Simulation summary

Calculations on a C atom (bonded to 3 C and Ru; one of 3 alike) of intact adsorbed (2,4-dimethylpentadienyl)(ethylcyclopentadienyl)ruthenium on hydroxylated monoclinic HfO2(-111) surface (2.3 terminal OH/nm², 2.3 bridging OH/nm²) (adsorbate coverage of 0.76 per nm²) with HSE06 ΔSCF on r²SCAN+rVV10 geometries (remark: its lab check passed, but had no case like this) yield a C 1s core-level binding energy (CLBE, from the surface's pre-adsorption vacuum level, aligned to one measured peak) of 290.31 eV.

With transition-state theory on ωB97M-V//r²SCAN+rVV10, we obtain for tetraisopropoxohafnium adsorbed on a-TiO2 slab with 4.1 surface OH per nm² (surface cell area 1.46 nm², p = 10 Pa) (remark: not checked against measurements; one patch of a glass that a learned potential made) a log10 of the equilibrium fractional coverage by the intact molecule at 250 °C, ignoring reactions of 0.0.

With optB88-vdW//rev-vdW-DF2, we obtain for the surface reaction CH2C(O)CHC(CH2)O* + O* ⟶ CH2C(O)CHC(CH)O* + OH* on the Rh(211) slab (remark: not checked against measurements) a Δ_rE for separately adsorbed species of -0.11 eV.

Calculations on substitutional indium complexed with substitutional nitrogen in c-silicon (charge 0, C3v symmetry, local vibrational mode: the only one, 2-fold degenerate) with RPBE at r²SCAN's lattice yield a vibrational wavenumber in the harmonic approximation using a cell with 64 sites and a single k point of 547 cm⁻¹.

Calculations on F_i in a melt-quenched a-InGaZnO4 model, dT/dt = -3 K/ps during the quench (fluoride when the charge is -1, with F bonds of 2.01 Å to Zn, 2.10 Å to In and 2.44 Å to a second Zn, Fermi level at the CB minimum, μ_F taken from ½F2) with HISS (remark: a learned potential made the glass; not checked against measurements; one site in one model) yield a charged-state formation energy (q = -1) of -3.90 eV.

With PBE0-D3(BJ)//ωB97X-D3(BJ), we obtain for the gas-phase dissociative electron attachment e⁻ + RhCp(PF3) → Rh(PF3) + Cp⁻ (remark: not checked against measurements; a ground state's spin is unsure) a 0 K thermochemical limit for the reaction of 1.11 eV.

With ωB97X-D3(BJ), we obtain for gaseous Ir(Me-amd)⁻ (doublet, rearranged, anion of: (N,N'-dimethylacetamidinato)iridium) a q_Hirshfeld(Ir) of -0.47 e and an unpaired spin population on iridium from Hirshfeld analysis of 0.99.

With r²SCAN+rVV10, we obtain for a single Rh adatom on fluorinated α-Al2O3(0001), with 15.3 bridging F per nm² (unreacted with the surface) (remark: this method missed its lab check) an E_bind vs. free atom (> 0 if bound) of 0.19 eV.

Calculations on the dissociative attachment of a free electron to BCl3 (gas phase, products BCl2⁻ and Cl) with B2GP-PLYP-D3(BJ)//ωB97X-D3(BJ) (remark: not checked against measurements) yield a 0 K thermochemical limit for the reaction of 3.78 eV.

Calculations on La10O3Si8 in P6/mmm (geometry optimized at the r²SCAN level) with DFT-PBEsol yield a ballistic conductance per unit area across the (0001) plane of 0.237 ×10¹⁵ S/m², a ballistic conductance per unit area across the (10-10) plane of 0.213 ×10¹⁵ S/m², a ballistic conductance per unit area across the (11-20) plane of 0.212 ×10¹⁵ S/m² and a ballistic conductance per unit area across the (10-11) plane of 0.243 ×10¹⁵ S/m².

Calculations on Zr on Si's site paired with one Si vacancy in ZrSi in Cmcm with DFT-PBEsol (remark: not checked against measurements) yield a binding energy E_b for Si vacancy and Zr on Si's site (> 0 is attractive) of 1.75 eV.

With ωB97M-V//ωB97X-D3(BJ), we obtain for the gas-phase dissociation ZnCl(OEt) → Zn(OEt) + Cl (remark: not checked against measurements) a bond cleavage energy at 0 K of 4.51 eV.

With r²SCAN on HSE06 geometries, we obtain for chlorine at the carbon position in 4H-silicon carbide (4H polytype, charge +2, spin 1/2, on the hexagonal site of C, about Cs symmetry, nucleus: Si with 4 C at 1.88 to 1.90 Å and 1 Si at 2.62 Å, 2.62 Å from the atom with the most spin, mean of 2 alike) (remark: the isotropic part lacks core polarization) an isotropic hyperfine interaction with the ²⁹Si nucleus of -22.2 MHz and a ²⁹Si anisotropic hyperfine parameter b (with A∥ = a + 2b) of -0.92 MHz.

With optB88-vdW//rev-vdW-DF2, we obtain for (CH3)3CNH2 adsorbed on the Mo/N-terminated (001) surface of β-Mo2N (remark: the same calculation in rev-vdW-DF2 missed its lab check) an adsorption energy ΔE_ads (exothermic negative) of -1.67 eV and a formation energy relative to CH4(g), NH3(g) and H2(g) of 0.93 eV.

Calculations on the etch step (*Ge)(*GeH)(*Si)Si(OH) + H2O(g) → (*GeH)(*Si)Si(OH)2 + *GeH (H2O breaking the Si-Ge back bond) on (100) surface of Si0.5Ge0.5 in the 2×1 reconstruction with one H at each end of every dimer (scission of the 2.40 Å bond at the Si center initially coordinated by one O (1.66 Å), one Si (2.36 Å) and two Ge (2.40, 2.47 Å), 1.22 nm² cell) with transition-state theory on RPBE//r²SCAN+rVV10 (remark: r2SCAN+rVV10 missed its lab check on barriers; one random arrangement of the alloy) yield a log10 reaction rate (s⁻¹ per free site, from gas, 1 Torr, 25 °C) of -22.9, a log10 reaction rate (s⁻¹ per free site, from gas, 1 Torr, 250 °C) of -12.4 and a log10 reaction rate (s⁻¹ per free site, from gas, 1 Torr, 600 °C) of -6.7.

Calculations on the ligand transfer F* + HCl → Cl* + HF, which hands Cl to a top Zn atom (originally bonded to 4 F and 1 O) on fluorinated w-ZnO(10-10) (11.9 F/nm²) (A = 1.34 nm² per surface cell) with rev-vdW-DF2//r²SCAN+rVV10 (remark: not checked against measurements; includes a rearrangement after desorption; the surface is metastable, as it has a lower form) yield a product desorption energy of -0.13 eV.

With CCSD(T)//ωB97X-D3(BJ), we obtain for the gas-phase ion-pair formation e⁻ + EtOH → C2H5⁺ + OH⁻ + e⁻ (parent molecule: ethanol) (remark: not checked against measurements) a 0 K thermochemical limit for the reaction of 10.27 eV.

With r²SCAN ΔSCF, we obtain for a metal with a share of the trapped electrons at interstitial H (charge -1; with two electrons trapped on metals) in amorphous In-Ga-Zn oxide (In:Ga:Zn = 3:1:1) (remark: not checked against measurements; a learned potential made the glass; without the cell's charged background, about 0.2 eV higher per unit of positive charge; most sites may ionize in a larger cell; most sites include a lasting rearrangement of the glass; most sites are probably less stable than at charge +1) an In 3d BE shift vs. the defect-free film's In mean (average of 17 In sites) of -0.44 eV, an In 3d BE shift vs. the defect-free film's In mean (lowest of 17 In sites) of -0.99 eV, an E_b(In 3d, highest of 17 In sites) − E_b(In 3d, defect-free film mean) of -0.01 eV, an average In 3d chemical shift for indium bonded to 3 O (4 sites, relative to the mean indium binding energy in the defect-free film) of -0.42 eV, an average In 3d chemical shift for indium bonded to 4 O (8 sites, relative to the mean indium binding energy in the defect-free film) of -0.48 eV and an average In 3d chemical shift for indium bonded to 5 O (5 sites, relative to the mean indium binding energy in the defect-free film) of -0.38 eV.

Calculations on the reaction [C2H5O]* + MoO2Cl2 → Cl* + [C2H5O]MoO2Cl* at a full inhibitor layer of ethanol (bound by EtOH → C2H5O* + ½ H2; 5.9 per nm²) on bare Mo(110) (1.54 nm² cell) with optB88-vdW//r²SCAN+rVV10 (remark: not checked against measurements; other bonds change too) yield an energy of the adsorbed products relative to the separated reactants of -2.93 eV.

With HSE06//r²SCAN+rVV10, we obtain for the reaction 1/2 H2(g) → H(surface) on initially bare InP(110), after adsorbing 2.7 H per nm² (1.47 nm² cell) (remark: r2SCAN+rVV10 missed its lab check on metals) a ΔE_r averaged over coverage from 0 to this value of -0.17 eV and a coverage-averaged reaction energy, 1.4 nm⁻² → this coverage of -0.18 eV.

With TASK, we obtain for an O vacancy near the interface of amorphous Al2O3 on amorphous InGa3Zn2O8 (2.8 Å into the amorphous InGa3Zn2O8 from interface 2, at a site bonded to 3 Ga + 1 Zn) (remark: one site in one model; a metastable level in HSE06; the glass itself may hold the carrier; the same calculation in HSE06 missed its lab check) an E_t − E_v (+1/0), a-InGa3Zn2O8 of 1.75 eV.

Calculations on an O atom (bonded to 4 In; 2.71 Å from the defect) at an O vacancy holding one H (charge +1; as H on metal; the missing O was bonded to 4 In; nearest metals In at 2.1 Å, In at 2.2 Å, In at 2.3 Å, In at 2.6 Å and In at 3.5 Å) in non-crystalline In–Ga–Zn oxide with [In]:[Ga]:[Zn] = 10:1:1 with DFT-r2SCAN (remark: such values missed their lab check; a learned potential made the glass) yield a ¹⁷O quadrupolar coupling constant C_Q of -1.28 MHz and an asymmetry parameter η of the electric field gradient tensor of 0.79.

With PBEsol ΔSCF on r²SCAN+rVV10 geometries, we obtain for a surface Ni atom (bonded to H and 4 Si, and to Si of the adsorbate; 0.2 Å above the adsorbate-free surface's top heavy atom) beside intact adsorbed SiH4 on clean NiSi(010) (Pnma setting, b the shortest axis) (adsorbate coverage of 0.89 per nm²) (remark: its lab check passed, but had no case like this; the thin slab distorts; the surface is metastable, as it has a lower form; at best metastable, as a reacted form is lower) a Ni 2p3/2 core-level shift with respect to the substrate line of -0.31 eV.

Calculations on the orthorhombic antipolar polymorph of ZrO2 with Pbca symmetry (pinned to the (111) surface mesh of the polar phase at -1% biaxial strain, own lowest-energy film orientation) with DFT (LDA) (remark: not checked against measurements) yield a film energy relative to the polar orthorhombic phase (Pca2_1) film of -15.9 meV per formula unit.

Calculations on a Zn atom (bonded to 4 O at 1.95 to 2.09 Å) in non-crystalline In–Ga–Zn oxide with [In]:[Ga]:[Zn] = 5:1:6 (quenched, defect-free, sample ID 1) with HSE06 on r²SCAN geometries (remark: such values missed their lab check; a learned potential made the glass) yield a C_Q(⁶⁷Zn) of 22.0 MHz.

Calculations on O3 bound to hydroxylated bixbyite-phase In2O3(111), areal density of bridging OH 3.4/nm² (coverage 0.56 × 10¹⁴ cm⁻², molecular state) with r²SCAN+rVV10 (remark: not checked against measurements) yield an adsorbate binding energy E_b (more negative = stronger binding) of -0.84 eV.

Calculations on w-AlN:La with La at 33.3% of cation sites ((0001) epitaxial film, +3% biaxial strain, alloy modeled by one Al32La16N48 SQS) with DFT-r2SCAN (remark: the same calculation in r2SCAN+rVV10 missed its lab check) yield an ε_xx^∞ (x ⊥ c) of 5.91 and an electronic dielectric constant along [0001] of 5.86.

Calculations on antipolar o-HfO2 (Pbca) with Sn substituted at 12.5% of the cation sites (unstressed, disorder represented by a single Hf28Sn4O64 quasirandom cell) with r²SCAN+rVV10 yield a mean net Bader charge of Sn of 2.60 e, a mean net Bader charge of Hf of 2.73 e and a mean net Bader charge of O of -1.36 e.

With DFT-PBEsol, we obtain for Sr4Ti3O10 in the Ruddlesden-Popper structure ((001) film at -0.5% biaxial strain, space group Cmce, the ideal Ruddlesden-Popper cell's axes a ≤ b, single domain at 0 K and fixed strain) (remark: the same calculation in r2SCAN+rVV10 missed its lab check) a static relative permittivity ε_r (lowest principal value) of 42.5, an intermediate principal static relative permittivity of 244 and a largest principal component of the total (electronic + ionic) static dielectric tensor of 268.

With B2GP-PLYP-D3(BJ)//ωB97X-D3(BJ), we obtain for gaseous SbMe2(SMe) (name: (methanethiolato)dimethylantimony) (remark: not checked against measurements) a VIE of 8.38 eV, an IE_ad of 7.84 eV, an adiabatic electron affinity of 0.02 eV and a VDE (anion) of 0.73 eV.

With r²SCAN+rVV10 with HSE06 band edges, we obtain for interstitial chromium in arsenic selenide (As2Se3) in C2/m (remark: a lower state may be missing; less sure for a partly filled d or f shell; a charge may not be stable; this method missed its lab check) a transition level ε(−/0) measured from the VBM of 1.00 eV and a transition level ε(−/0) measured down from the CBM of 0.06 eV.

Calculations on the gas-phase dissociation ScMe → Sc + CH3 with CCSD(T)//ωB97X-D3(BJ) (remark: not checked against measurements) yield a bond cleavage energy at 0 K of 2.35 eV.